{"compound": "a free-standing (001) film of 6 cation layers cut from polar orthorhombic (Pca21) ZrO2", "system": "polar axis c, 1×2 cell, with 2 × (OH⁻ added on the positive face and H⁺ added on the negative face), doped with 1 N for O and 1 F for O per 53 Å² cell, dopants in the outermost cation layer at the polarization's positive face", "method": "r2SCAN+rVV10", "remark": "not checked against measurements; includes a lasting rearrangement of the host", "mean number of cations bound to NH2": 2, "mean bond length of NH2 [Å]": 2.29, "mean Bader charge of NH2 [e]": -0.61, "mean cation CN of F": 2, "average F bond length [Å]": 2.200, "average Bader charge of F [e]": -0.78}